Simulation summary

step AlF(ad) + H(ad) → HF(ad) + Al(ad) on the Rh (100) facet by rev-vdW-DF2 (remark: this method missed its lab check; no saddle was found on the path; the top lies below the separated reactants or products) -> barrier along the proposed path, relative to the separately adsorbed reactants 2.04 eV
the reaction Al(N(CH3)2)3* + RuF5* → Al(N(CH3)2)3F* + RuF4* on Al/Ru-terminated RuAl(110) by RPBE//rev-vdW-DF2 (remark: the barrier may be far too high, as the top wasn't joined to the reactant; no saddle, as the path falls straight to the products; further bonds break past the saddle) -> barrier along the proposed path, relative to the separately adsorbed reactants 0.36 eV
the reaction N2H4* + F* → NH2NH* + HF* on Hf/N-terminated HfN(100) by r2SCAN+rVV10//rev-vdW-DF2 (remark: the same calculation in rev-vdW-DF2 missed its lab check; freeing the products takes more than this barrier; a lower minimum lies just before the saddle; probably too high; no saddle, and the path may rise further; a reactant or product has no intact minimum) -> barrier along the proposed path, relative to the separately adsorbed reactants 1.51 eV